Calculated properties

Rh2NiGe (space group Fm-3m), (110) surface, 6.2 Å film | SOGGA | DOS within ~0.2 eV of EF 1.176 states/eV per atom | spin polarization P close to the Fermi level -36.33 % | largest on-site spin moment 0.726 Bohr magnetons
Pt2Pd7 (space group P-62m) | r2SCAN+SOC | DOS within ~0.2 eV of EF 1.765 states/eV per atom
Ag8As (100) (space group I4/mmm, no. 139), 17.3 Å film | TASK | DOS within ~0.2 eV of EF 0.294 states/eV per atom
BaSrZnAl (space group R3m), (11-20) surface, 4.5 Å film | r²SCAN | DOS within ~0.2 eV of EF 1.016 states/eV per atom